First-principles data

We ran RPBE//rev-vdW-DF2 on the reaction SiF2* → SiF* + F* on Mo(110) precovered with 14.3 Si per nm² (1.12 nm² cell) (remark: not checked against measurements) and found that its reaction energy (each species adsorbed separately) is 0.11 eV.